| crystal | space group | method | result | experiment |
|---|---|---|---|---|
| Y₁₇FeZr₆O₃₆ | P1, #1 | r2SCAN | crystal density 5.20 g/cm^3; energy relative to the most stable decomposition products 125 meV/atom; cohesive energy of the solid 7.14 eV per atom | - |
| LuNi | Pnma, #62 | r2SCAN+rVV10 | crystal density 10.69 g/cm^3; energy relative to the most stable decomposition products -42 meV/atom; cohesive energy of the solid 5.20 eV per atom; electronic density of states at the Fermi level N(E_F) 0.57 per eV per atom | - |
| Mn₆GeSi | P4/mmm, #123 | r2SCAN | crystal density 7.19 g/cm^3; energy relative to the most stable decomposition products 0 meV/atom; cohesive energy of the solid 3.71 eV per atom; electronic density of states at the Fermi level N(E_F) 0.43 per eV per atom | - |
| Hf₂Se₃S₃ | Pm, #6 | r2SCAN+D4 | crystal density 6.31 g/cm^3; energy relative to the most stable decomposition products 67 meV/atom | - |
| Li7Pb2 | P-3m1 | r2SCAN | crystal density 4.63 g/cm^3; energy relative to the most stable decomposition products -7 meV/atom; cohesive energy of the solid 2.23 eV per atom; electronic density of states at the Fermi level N(E_F) 0.22 per eV per atom | Li7Pb2 (P321): density 4.6 g/cm³ |
| Y₈C₃N | R3̄m, #166 | rev-vdW-DF2 | crystal density 4.79 g/cm^3 | - |
| SrCa₄O₅ | C2/m, #12 | r2SCAN+rVV10 | crystal density 3.80 g/cm^3; energy relative to the most stable decomposition products 20 meV/atom; cohesive energy of the solid 5.72 eV per atom | - |
| Ti3GaAl2 | P-3m1 | r2SCAN | crystal density 4.63 g/cm^3; energy relative to the most stable decomposition products 156 meV/atom; cohesive energy of the solid 4.34 eV per atom; electronic density of states at the Fermi level N(E_F) 0.65 per eV per atom | - |